Computed values

Calculations on a 5-layer WS2 slab with the stacking sequence AbA BcB AbA CaC AcA (stacking sequence read from the bottom up, capital letters denote anions) with rev-vdW-DF2 with spin-orbit coupling (remark: not checked against measurements) yield a mean electrostatic potential at layer 2's atoms minus layer 1's (from the bottom) of -50.7 mV, a mean electrostatic potential at layer 3's atoms minus layer 2's (from the bottom) of 59.9 mV, a mean electrostatic potential at layer 4's atoms minus layer 3's (from the bottom) of 59.9 mV and a mean electrostatic potential at layer 5's atoms minus layer 4's (from the bottom) of -8.4 mV. With rev-vdW-DF2, we obtain for 4L MoS2 (AbA/BcB/CbC/BaB) (stacking sequence read from the bottom up, capital letters denote anions) (remark: not checked against measurements) a mean electrostatic potential at layer 2's atoms minus layer 1's (from the bottom) of -53.0 mV, a mean electrostatic potential at layer 3's atoms minus layer 2's (from the bottom) of -1.4 mV and a mean electrostatic potential at layer 4's atoms minus layer 3's (from the bottom) of -69.9 mV. Calculations on a 4-monolayer-thick WSe2 film stacked AbA/BcB/AbA/BcB from bottom to top (stacking sequence read from the bottom up, capital letters denote anions) with rev-vdW-DF2 with spin-orbit coupling (remark: not checked against measurements) yield a mean electrostatic potential at layer 2's atoms minus layer 1's (from the bottom) of -40.5 mV, a mean electrostatic potential at layer 3's atoms minus layer 2's (from the bottom) of 49.4 mV and a mean electrostatic potential at layer 4's atoms minus layer 3's (from the bottom) of -59.9 mV.